Computed values

Calculations on RhV4 in I4/m (lattice fixed to that of Ta4Rh) with DFT (PBEsol) (remark: without LO-TO splitting) yield a maximum zone-center phonon frequency (no LO-TO splitting) of 196 cm⁻¹. Calculations on PtRuSc2 in P4/mmm (under biaxial strain of +1% in the (100) plane) with PET-OMAD-S (machine-learned potential) (remark: without LO-TO splitting) yield a maximum zone-center phonon frequency (no LO-TO splitting) of 327 cm⁻¹. Calculations on GeTe2Zn in R3m with rev-vdW-DF2 (remark: without LO-TO splitting) yield a maximum zone-center phonon frequency (no LO-TO splitting) of 178 cm⁻¹. Calculations on CaINSr in P-6m2 with DFT (r2SCAN) (remark: without LO-TO splitting) yield a maximum zone-center phonon frequency (no LO-TO splitting) of 443 cm⁻¹. With PET-OMat-S+D3(BJ) (machine-learned potential), we obtain for AgCaClSe in R-3m (remark: without LO-TO splitting) a maximum zone-center phonon frequency (no LO-TO splitting) of 252 cm⁻¹. With DFT (r2SCAN), we obtain for Ir4ScSr in F-43m (remark: without LO-TO splitting) a maximum zone-center phonon frequency (no LO-TO splitting) of 219 cm⁻¹. With hybrid DFT (HSE06), we obtain for NNbO2Sr in I4cm (remark: without LO-TO splitting) a maximum zone-center phonon frequency (no LO-TO splitting) of 960 cm⁻¹. Calculations on PbCd3TeSSe2 in Cm with DFT (r2SCAN) (remark: without LO-TO splitting) yield a maximum zone-center phonon frequency (no LO-TO splitting) of 259 cm⁻¹. Calculations on In5AsSb4 in Imm2 with PET-OMAD-S+D3(BJ) (machine-learned potential) (remark: without LO-TO splitting) yield a maximum zone-center phonon frequency (no LO-TO splitting) of 217 cm⁻¹. Calculations on Hf2TaWS4Se4 in C2/m with rVV10 (remark: without LO-TO splitting) yield a maximum zone-center phonon frequency (no LO-TO splitting) of 320 cm⁻¹. With DFT (PBEsol), we obtain for AcN4VZn2 in I-42m (uniaxial [001] strain of -2%) (remark: without LO-TO splitting) a maximum zone-center phonon frequency (no LO-TO splitting) of 776 cm⁻¹. Calculations on Au3Pd2 in I4/mmm with EAM (force field) (remark: without LO-TO splitting) yield a maximum zone-center phonon frequency (no LO-TO splitting) of 159 cm⁻¹. With HSE03, we obtain for NiPtRu2 in Cmmm (remark: without LO-TO splitting) a maximum zone-center phonon frequency (no LO-TO splitting) of 245 cm⁻¹. Calculations on Cu4SnSiS6 in Cm with DFT (PBEsol) (remark: without LO-TO splitting) yield a maximum zone-center phonon frequency (no LO-TO splitting) of 512 cm⁻¹. With MACE-MPA-0 (machine-learned potential), we obtain for AlAsPSb in Cc (remark: without LO-TO splitting) a maximum zone-center phonon frequency (no LO-TO splitting) of 347 cm⁻¹. Calculations on GePb5Sn2 in Pm (under biaxial strain of +1.5% in the (001) plane) with DFT (PBEsol) (remark: without LO-TO splitting) yield a maximum zone-center phonon frequency (no LO-TO splitting) of 166 cm⁻¹.